DFT-r2SCAN run on ordered Rb0.4Na0.6Br (C2/m, No. 12), -0.5% [001] uniaxial strain finished: directionally averaged hole effective mass (harmonic mean) = 1.392 m_0, strain energy per atom = 0.070 meV atom⁻¹, uniaxial normal stress (compression negative) = -0.113 GPa
DFT-r2SCAN run on CdZnSnSe4 (I-4, No. 82) finished: directionally averaged hole effective mass (harmonic mean) = 0.323 m_0
r2SCAN+rVV10 run on ordered Mg0.2Hg0.4Zn0.4Se (R3m, No. 160) finished: directionally averaged hole effective mass (harmonic mean) = 0.173 m_0
DFT-r2SCAN run on MgHg2Zn3Te6 (P3m1, No. 156) finished: directionally averaged hole effective mass (harmonic mean) = 0.220 m_0
DFT-PBEsol run on ordered In0.5Ga0.5P (R3m, No. 160) finished: directionally averaged hole effective mass (harmonic mean) = 0.211 m_0
DFT-r2SCAN run on Bi2AlS4Cl (C2/m, No. 12) finished: directionally averaged hole effective mass (harmonic mean) = 0.695 m_0, VRH shear modulus G = 20.91 GPa, isotropic Young's modulus in the Voigt–Reuss–Hill (VRH) scheme = 51.40 GPa, Poisson's ratio νH in the Hill approximation = 0.229, longitudinal sound speed in the polycrystalline material = 3.327 km s⁻¹
DFT-PBEsol run on BaTiPb2O6 (F-43m, No. 216) (remark: doubtful: two programs disagree under PBEsol) finished: directionally averaged hole effective mass (harmonic mean) = 1.665 m_0
r2SCAN+D3(BJ) run on C9H7P3 (P-1, No. 2), +1% biaxial strain parallel to (001) finished: directionally averaged hole effective mass (harmonic mean) = 2.035 m_0, strain energy per atom = 0.107 meV atom⁻¹, average of the two in-plane principal stresses (tension taken as positive) = 0.150 GPa
DFT-PBEsol run on LaAgTiO4 (P4/nmm, No. 129), under an applied pressure of 6 GPa finished: directionally averaged hole effective mass (harmonic mean) = 1.128 m_0
DFT-PBEsol run on Cs3RbOCl2 (Immm, No. 71) (remark: doubtful) finished: directionally averaged hole effective mass (harmonic mean) = 0.878 m_0
DFT-PBEsol run on Rb2Pt3S4 (Fmmm, No. 69), -2% biaxial strain parallel to (001) (remark: doubtful) finished: directionally averaged hole effective mass (harmonic mean) = 1.739 m_0
DFT (LDA) run on Sn2H7N3O2 (P-1, No. 2) (remark: doubtful) finished: directionally averaged hole effective mass (harmonic mean) = 1.520 m_0